DFT results

## Nb-Mn-Fe compound Nb4Mn3Fe (space group Pmmm, orthorhombic), neutral vacancy on the niobium sublattice (V_Nb) (next to 8 Mn), 32 atoms per supercell
GGA-PBEsol results
density of states within about 0.4 eV of the Fermi level: 0.734 states/eV per atom
net spin moment of the cell: 0.000 μB
largest spin moment on one atom: 0.000 μB

## scandium nickel arsenide (ScNi4As2) (space group P4_2/mnm, tetragonal), zirconium at the scandium position (Zr_Sc), site fraction 1/4
GGA-PBEsol results
density of states within about 0.4 eV of the Fermi level: 0.719 states/eV per atom

## Ba-Ag-Al-Sn compound Ba2Ag3Al4Sn (space group P-4m2, tetragonal), neutral vacancy on the barium sublattice (V_Ba), 30 atoms per supercell
HSE results
density of states within about 0.4 eV of the Fermi level: 0.461 states/eV per atom

## Pd-Sn-Pb compound Pd9Sn2Pb (space group P-3m1, trigonal)
SCAN+rVV10 results
density of states within about 0.4 eV of the Fermi level: 0.448 states/eV per atom
energy of mixing from Pd3Sn and Pd3Pb in the Pm-3m structure: 2.147 meV/atom

## yttrium platinum silicide (Y2PtSi3) (space group Fmmm, orthorhombic), neutral vacancy on the yttrium sublattice (V_Y) (next to 4 Pt and 8 Si), 24 atoms per supercell
HSEsol+SOC results
density of states within about 0.4 eV of the Fermi level: 0.258 states/eV per atom

## Hf-Mo-Fe compound Hf2MoFe3 (space group R-3m, rhombohedral), neutral antisite molybdenum on the hafnium sublattice (Mo_Hf), 24 atoms per supercell
HSE results
remark: not the ground state
density of states within about 0.4 eV of the Fermi level: 0.456 states/eV per atom
spin polarisation near the Fermi level: 38.11 %
net spin moment of the cell: 26.11 μB
largest spin moment on one atom: 2.989 μB

## ZnGa5O8 (space group I-4m2)
HSE results
density of states within about 0.4 eV of the Fermi level: 0.071 states/eV per atom

## TaMo7N8 (space group Cm)
r²SCAN results
density of states within about 0.4 eV of the Fermi level: 0.379 states/eV per atom

## La3Se4 (space group I-43d), Zr substituting for La, 1 in 12
N12 results
density of states within about 0.4 eV of the Fermi level: 0.951 states/eV per atom

## Mo-Mn-Ni compound MoMnNi14 (space group P4/mmm, tetragonal), copper at the nickel position (Cu_Ni) (site 1 of 5), site fraction 1/28
r²SCAN results
density of states within about 0.4 eV of the Fermi level: 0.986 states/eV per atom
spin polarisation near the Fermi level: -47.60 %
net spin moment of the cell: 21.54 μB
largest spin moment on one atom: 3.752 μB

## titanium rhodium silicide (TiRhSi) (space group Pnma, orthorhombic)
r²SCAN results
density of states within about 0.4 eV of the Fermi level: 0.692 states/eV per atom
shear modulus (Hill average): 99.37 GPa
Young's modulus (Hill average): 256.0 GPa
Poisson's ratio (Hill average): 0.288
longitudinal speed of sound in a polycrystal: 6.954 km/s
transverse speed of sound in a polycrystal: 3.792 km/s

## Cu2C3S3 (space group P-1, triclinic), aluminum at the carbon position (Al_C) (site 1 of 3), site fraction 1/12
LDA results
density of states within about 0.4 eV of the Fermi level: 0.239 states/eV per atom

## WGeSi (space group Fmm2, orthorhombic)
r2SCAN+rVV10 results
density of states within about 0.4 eV of the Fermi level: 0.154 states/eV per atom

## niobium sulfide (Nb5S4) (space group I4/m, tetragonal), tellurium at the sulfur position (Te_S), site fraction 1/12
HSE results
density of states within about 0.4 eV of the Fermi level: 0.371 states/eV per atom

## TiNb2TaC4 (space group P4/mmm), Mo substituting for Ta, 1 in 4
r²SCAN results
density of states within about 0.4 eV of the Fermi level: 0.339 states/eV per atom

## silver copper thallium chloride (AgCuTl2Cl6) (space group I4/mmm, tetragonal), neutral antisite thallium on the chlorine sublattice (Tl_Cl) (site 2 of 2), 30 atoms per supercell
r2SCAN+SOC results
density of states within about 0.4 eV of the Fermi level: 0.244 states/eV per atom

## CaPd6In6 (space group C2/m)
r²SCAN results
density of states within about 0.4 eV of the Fermi level: 0.449 states/eV per atom

## iron aluminum germanide (Fe6AlGe) (space group P-6m2, hexagonal)
GGA-PBEsol results
density of states within about 0.4 eV of the Fermi level: 0.851 states/eV per atom
spin polarisation near the Fermi level: -14.90 %
largest spin moment on one atom: 2.134 μB

## Ru2Al3 (space group I4/mmm), Ga substituting for Ru, 1 in 18
r²SCAN results
density of states within about 0.4 eV of the Fermi level: 0.236 states/eV per atom

## Ge6SiC (space group P1, triclinic), neutral vacancy on the carbon sublattice (V_C), 32 atoms per supercell
AM05 results
density of states within about 0.4 eV of the Fermi level: 0.186 states/eV per atom

## Ru-Rh-Co-Al compound Ru3Rh2CoAl6 (space group Immm, orthorhombic)
r²SCAN results
density of states within about 0.4 eV of the Fermi level: 0.371 states/eV per atom

## calcium magnesium copper arsenide (Ca2MgCu3As4) (space group P-4m2, tetragonal), nickel at the copper position (Ni_Cu) (4-fold site), site fraction 1/12
r²SCAN results
density of states within about 0.4 eV of the Fermi level: 0.202 states/eV per atom

## strontium titanium oxide (SrTi4O8) (space group R-3m, rhombohedral)
HISS+SOC results
density of states within about 0.4 eV of the Fermi level: 0.170 states/eV per atom

## AuAgSn4 (space group C2/m)
GGA-PBEsol results
density of states within about 0.4 eV of the Fermi level: 0.436 states/eV per atom

## molybdenum platinum silicide (MoPt2Si3) (space group Pmc2_1, orthorhombic), neutral vacancy on the platinum sublattice (V_Pt) (10-fold site), 24 atoms per supercell
r2SCAN+SOC results
density of states within about 0.4 eV of the Fermi level: 0.250 states/eV per atom

## Au-Ag-Al compound Au4Ag3Al (space group P4/mmm, tetragonal), neutral vacancy on the silver sublattice (V_Ag) (site 1 of 2), 32 atoms per supercell
GGA-PBEsol results
density of states within about 0.4 eV of the Fermi level: 0.284 states/eV per atom

## Hf-Ti-Mo-Ni compound HfTiMoNi (space group P4mm, tetragonal), neutral vacancy on the nickel sublattice (V_Ni), 32 atoms per supercell
optPBE-vdW results
density of states within about 0.4 eV of the Fermi level: 0.913 states/eV per atom

## zirconium aluminum arsenide (Zr4AlAs) (space group P4/mcc, tetragonal), neutral interstitial nitrogen atom (N_i), 24 atoms per supercell
AM05 results
density of states within about 0.4 eV of the Fermi level: 0.696 states/eV per atom

## vanadium oxide (VO2) (space group C2/m, monoclinic)
LDA+U results
density of states within about 0.4 eV of the Fermi level: 0.226 states/eV per atom
spin polarisation near the Fermi level: 99.79 %
largest spin moment on one atom: 1.373 μB

## Ni7As2Te (space group I4/mmm, tetragonal)
GGA-PBEsol results
density of states within about 0.4 eV of the Fermi level: 0.725 states/eV per atom

## Sc-Hf-Mo compound ScHfMo4 (space group F-43m, cubic), tantalum at the molybdenum position (Ta_Mo), site fraction 1/16
r2SCAN+SOC results
density of states within about 0.4 eV of the Fermi level: 0.843 states/eV per atom

## HfZr5C4N2 (space group C2/m, monoclinic)
GGA-PBEsol results
density of states within about 0.4 eV of the Fermi level: 0.193 states/eV per atom
energy of mixing from Zr3C2N and Hf3C2N in the P-3m1 structure: -0.961 meV/atom